Calculated properties

DFT-PBEsol gives CaAsPN₄ (Cc, monoclinic) a static permittivity of 12.7. MS-PBEl predicts that 2H-silver aluminate (uniaxial strain ∥ [0001]: +1%) has an energy relative to the unstrained cell of 1.379 meV/atom and a uniaxial stress, positive in tension of 4.214 GPa. r²SCAN+D3(BJ)-ATM gives ordered Mg₀.₅Zn₀.₅Se (I4̄2d, tetragonal) a mean electronic relative permittivity of 5.178, a long-wavelength refractive index (mean over directions) of 2.276 and a birefringence (extraordinary less ordinary index) of 0.016. DFT-HSE06 gives ordered In₀.₅Ga₀.₂₅Al₀.₂₅P (P3m1, trigonal) (at 6 GPa) a change in volume of -6.511 %. DFT-r2SCAN gives FeCu₄S₄ (I4̄2m, tetragonal) (at 4.5 GPa) (remark: without LO-TO splitting) a top optical phonon of 399 cm⁻¹. DFT-r2SCAN gives La₄Ti₃O₁₂ (R3̄, rhombohedral) (+1.5% equibiaxial strain in (0001)) (remark: without LO-TO splitting) a top optical phonon of 731 cm⁻¹. rVV10 gives BiSb3Se4Te2 (Pm) (remark: doubtful: the gap is so narrow that the bands may be inverted) a mean electron mass of 0.11 electron masses. PET-OMat-S (machine-learned potential) gives LiLuS₂ (I4₁/amd, tetragonal) (remark: without LO-TO splitting) a top optical phonon of 289 cm⁻¹. DFT-PBEsol gives CaMgH₂N₂ (Pnnm, orthorhombic) a volume of 9.3 Å³ per atom. DFT-HSE06 gives Mn₃CdN (Pm3̄m, cubic) (remark: not the ground state) an elastic constant C44 of 73.22 GPa, a largest spin moment on one atom of 3.919 μB, a Poisson's ratio (Hill average) of 0.238, a longitudinal speed of sound in a polycrystal of 5.212 km/s, a transverse speed of sound in a polycrystal of 3.055 km/s and an elastic Debye temperature of 411.5 K. DFT-r2SCAN gives Y₃PdZn₂ (P3̄m1, trigonal) a volume of 22.2 Å³ per atom. DFT-r2SCAN gives OsRuP4 (P2/m) a mean electron mass of 0.77 electron masses. DFT (LDA) gives AuMnO₂ (C2/m, monoclinic) (remark: not the ground state) a net moment of 0.98 μB per atom. r²SCAN+D3(BJ)-ATM gives Na6OTe2 (P-3m1) a static permittivity of 10.5. DFT (LDA) predicts that ordered In₀.₆Al₀.₄P₀.₆Sb₀.₄ (Imm2, orthorhombic) has an energy of formation of -0.25 eV per atom. DFT-PBEsol predicts that NbTiSi (I4/mmm, tetragonal) (remark: without LO-TO splitting) has a top optical phonon of 401 cm⁻¹. PET-OMat-S (machine-learned potential) gives In₂Ga₂PSbAsN (Pm, monoclinic) a shear modulus (Hill average) of 29.42 GPa, a Young's modulus (Hill average) of 75.82 GPa, a highest zone-centre vibration of the computed cell of 454.7 cm⁻¹, an energy of mixing from In2Ga2PSbAs2 and In2Ga2PSbN2 in the Pm structure of 34.93 meV/atom, a Poisson's ratio (Hill average) of 0.289 and a Vickers hardness (empirical estimate) of 4.443 GPa. DFT (LDA) gives CuAlI₄ (I4̄, tetragonal) a lowest optical phonon at the zone centre (negative if imaginary) of 46.28 cm⁻¹. DFT-r2SCAN predicts that W₂PtNi (Pmm2, orthorhombic) has a resistivity at 300 K of 17.5 μΩ cm. rev-vdW-DF2 gives Zr4GeC2S (P-6m2) a volume of 15.9 Å³ per atom. DFT-r2SCAN gives Zr₂AgAl₂ (P4/mbm, tetragonal) a density of states within about 0.2 eV of the Fermi level of 0.401 states/eV per atom. r²SCAN+rVV10 gives SnTiS₂Se₂ (P3m1, trigonal) (at 6 GPa) (remark: without LO-TO splitting) a top optical phonon of 372 cm⁻¹. DFT (LDA) gives AgGa₃As₂Se₂ (P4̄m2, tetragonal) a volume of 23.1 Å³ per atom. DFT-r2SCAN predicts that WRu3 (Pmmn) has a resistivity at 300 K of 27.2 μΩ cm. SevenNet-0 (machine-learned potential) gives Sr3TaVO8 (R3m) a lowest optical phonon at the zone centre (negative if imaginary) of -125.1 cm⁻¹. DFT-PBEsol gives InGa2AlSb4 (Amm2) an energy of formation of -0.09 eV per atom. PET-OMAD-S+D3(BJ) (machine-learned potential) predicts that MgHg₂Zn₃Te₆ (P3m1, trigonal) has a bulk modulus of 47 GPa. B3PW91 predicts that Hg2STe (Pmn21) (at 1.5 GPa) has a theoretical band gap of 0.31 eV. DFT-HSE06 predicts that Cs6OTe2 (Fm-3m) has a volume of 43.8 Å³ per atom. DFT-r2SCAN predicts that KZn₄P₂As (P4/mmm, tetragonal) has an energy of formation of -0.38 eV per atom. DFT-PBEsol predicts that Y₄Te₃Se₄ (C2/m, monoclinic) (remark: doubtful) has a hole mass (harmonic mean over directions) of 0.328 m_e. DFT-PBEsol gives CsRbKAt₃ (C2/m, monoclinic) a bulk modulus of 10 GPa.